Calculated properties

Compound, Symmetry, Method, Cell volume per atom [Å^3/atom]
B₄N₃P, "P4̄3m, No. 215", DFT-r2SCAN, 7